Calculated properties

With a mean-field microkinetic model on rev-vdW-DF2 (worse than guessing on published processes), we obtain for thermal ALD of RhAl on Al/Rh-terminated RhAl(110) from Rh(C2H4)2Cp, then AlI3, then H2 (doses: 10 Pa for 2 s then 100 Pa for 10 s then 100 Pa for 10 s, with 5 s purges) (remark: this model missed its lab check; the model has no sink for the precursor's carbon, so any that stays limits growth; by-products leave only because the model's crowding weakens their binding; self-limited growth, off the film's composition; not yet steady) a net Al growth per cycle (100 °C) of 0.079 atoms/nm² and a net Rh growth per cycle (100 °C) of 0.49 atoms/nm².
Calculations on thermal ALD of Al3Ti on Al-terminated Al3Ti(110) from Ti(N(CH3)2)2Cl2, then Al(N(CH3)2)3, then H2 (doses: 10 Pa for 2 s then 100 Pa for 10 s then 100 Pa for 10 s, with 5 s purges) with a mean-field microkinetic model on rev-vdW-DF2 (worse than guessing on published processes) (remark: this model missed its lab check; growth from the precursor alone may be false; the model has no sink for the precursor's carbon, so any that stays limits growth; saturation is unsure, as dense layers rebuild the surface; no growth of Al3Ti, with solid C favoured; that may be false, as this functional puts deposition too far uphill; not yet steady) yield a net Al growth per cycle (300 °C) of 0.092 atoms/nm² and a net Ti growth per cycle (300 °C) of 0.00 atoms/nm².
With a mean-field microkinetic model on RPBE//rev-vdW-DF2 (worse than guessing on published processes), we obtain for the thermal ALD sequence of Co[MeC(NMe)2]2 and then Al(CH₃)₃ for CoAl growth on (110)-oriented, Al/Co-terminated CoAl (doses: 10 Pa for 2 s then 100 Pa for 10 s, with 5 s purges, Me-amd: N,N'-dimethylacetamidinate) (remark: this model missed its lab check; the model has no sink for the precursor's carbon, so any that stays limits growth; no growth of CoAl, with solid C favoured; that may be false, as this functional puts deposition too far uphill) a net Al growth per cycle (100 °C) of 0.00 atoms/nm², a net Co growth per cycle (100 °C) of 0.00 atoms/nm², a net Al growth per cycle (200 °C) of 0.00 atoms/nm² and a net Co growth per cycle (200 °C) of 0.00 atoms/nm².
With a mean-field microkinetic model on r2SCAN+rVV10//rev-vdW-DF2 (worse than guessing on published processes), we obtain for thermal ALD of Al₃Sc on Al/Sc-terminated Al₃Sc(111) using Sc(acac)3 followed by Al(CH₃)₃ (doses: 10 Pa for 2 s then 100 Pa for 10 s, with 5 s purges, acac: acetylacetonate) (remark: this model missed its lab check; the model has no sink for the precursor's carbon, so any that stays limits growth; the cycles deposit an excess of the co-reactant's metal, with solid C favoured; the co-reactant alone keeps depositing its own metal) a net Al growth per cycle (400 °C) of 70 atoms/nm² and a net Sc growth per cycle (400 °C) of 0.0073 atoms/nm².